DFT results

crystal  space group  case  method  computed largest gap near EF [eV]  computed HOMO-LUMO gap [eV]
monoclinic Sn2Si3Ge5  Cm  neutral germanium-on-silicon antisite (Ge_Si) (site 1 of 2), 30-atom cell  HSE06  0.623  0.623
monoclinic SnSi4C5  Cm  nitrogen substituting for carbon (N_C) (site 5 of 5), 1 in 15  r²SCAN  1.239  0.000